First-principles data

Crystal, Symmetry, Method, Remark, Volume [Å³/atom]
Np₂Pd₂In, P4/mbm, MS-B86bl, not the ground state, 21.8